Task: estimate the r2SCAN+rVV10 result for a surface Si atom (bonded to 3 Si, and to O of the adsorbate; 1.4 Å below the adsorbate-free surface's top heavy atom) beside reacted AlMe2(OiPr) (turned into C5H13AlFO (with F from the slab, on Si)) on F/Si(100)-(2×1) (1 ML, one F per dimer atom) (surface concentration Γ = 0.85 nm⁻²) (remark: other products may be lower).
Answer: Si-Si bond length (min) 2.37 Å, maximum Si–Si bond length 2.44 Å and substrate–adsorbate bond distance d(Si–O) 1.70 Å